Compound & Symmetry & Case & Theory & Workfunction [eV] \\
\hline
MoS2 & - & Re substituting for Mo in a sheet, 1 in 12 & DFT (PBE) & 4.19 \\
ThCr2Si2-type BaRh2As2 & I4/mmm & (101) surface, 7.7 Å film & r2SCAN meta-GGA & 3.80 \\
NbMoAs4 & C2/m & (100) surface, 16.8 Å film & DFT (PBE) & 4.66 \\
(0001)-oriented In$_{3}$Sr surface & P6$_{3}$/mmc & 7.5 Å thick film & PBE+D3(BJ) & 3.01 \\